Crystal & Case & Functional & Remark & Reactive adsorption energy from the gas (negative if exothermic) [eV] \\
\hline
HCl(ads) on β-Si3N4(0001), surface termination 6.0 NH2/nm² + 6.0 NH/nm² & coverage 0.67 per nm², reacted: split into Cl (unbound) and H (on N), 1 Cl-H bond opened & RPBE-D3//r2SCAN+rVV10 & not checked against measurements; other products may be lower & -1.06 \\
HI adsorbed on Ir(111), with a quarter layer of O in fcc hollows (2×2) & coverage 0.98 per nm², reacted: split into I (on Ir) and H (on O), 1 I-H bond opened & r2SCAN+rVV10 & not checked against measurements; other products may be lower & -2.21 \\
ClF3 adsorbed on the clean anatase TiO2(101) surface & coverage 0.86 per nm², reacted: split into F2Cl (on O) and F (on Ti), 1 Cl-F bond opened & r2SCAN+rVV10 & not checked against measurements; other products may be lower & -1.39 \\
SiCl4 adsorbed on GaN(0001), with OH on three in four of the top Ga atoms and H2O on the rest & coverage 0.95 per nm², reacted: split into SiOCl3 (with O from the surface, unbound) and Cl (on Ga), 1 Si-Cl bond opened & r2SCAN+rVV10 & not checked against measurements; the slab has an unscreened polarization field; the surface is metastable, as it has a lower form; other products may be lower & -1.69 \\
SiBr4 adsorbed on bare RuAl(110) & coverage 1.00 per nm², reacted: split into SiBr (on Ru), 2 × Br (on Al and Ru) and Br (on Ru), 3 Br-Si bonds opened & vdW-DF2 & the same calculation in r2SCAN+rVV10 missed its lab check; other products may be lower & -3.31 \\
adsorbed CF2 on the hydroxylated (001) surface of monoclinic HfO2, with 7.6 bridging OH groups per nm² & coverage 0.95 per nm², reacted: split into CF (on Hf and O) and F (on Hf), 1 C-F bond opened & RPBE-D3//r2SCAN+rVV10 & not checked against measurements; other products may be lower & -2.33 \\
Hf(OtBu)4 adsorbed on TiN(111), with a full layer of O in the places of the next N, and H on one O in three & coverage 0.62 per nm², reacted: HfC16H38O4 (with H2 from the surface, on O) & r2SCAN+rVV10 & not checked against measurements; an idealized termination; other products may be lower & -2.34 \\
AlMe2(OiPr) adsorbed on bare AlN(10-10) & coverage 0.59 per nm², reacted: split into AlC4H10O (on Al and N) and CH3 (on Al), 1 Al-C bond opened & ωB97M-V//r2SCAN+rVV10 & not checked against measurements; counts from the monomer, though the vapour can be largely dimers; other products may be lower & -4.67 \\